DFT results

Within MACE-MPA-0 (machine-learned potential), a sulfur atom occupying a phosphorus lattice site (next to 4 Al) in InAl2P2As [P3m1] (1 in 8) is found to have a substitution energy E_sub of -0.2 eV. A neutral oxygen self-interstitial in alpha-Ga4GeO8 (26-atom cell) was studied in DFT (PBE), where its maximum displacement of a host atom from its unrelaxed position equals 0.931 angstrom.